[DFT-r2SCAN] low-density a-InGaZnO4 (ρ = 5.53 g/cm³), O atom (bonded to 1 In, 1 Ga and 1 Zn; 3.77 Å from the defect) at an O vacancy holding one H (charge +1; as H on metal; the missing O was bonded to 2 In, 1 Ga and 1 Zn; nearest metals Ga at 1.7 Å, Zn at 2.0 Å, In at 2.6 Å, In at 2.9 Å and Ga at 3.2 Å) (remark: such values missed their lab check; a learned potential made the glass): quadrupole coupling C_Q of ¹⁷O = 5.95 MHz, field-gradient asymmetry η = 0.53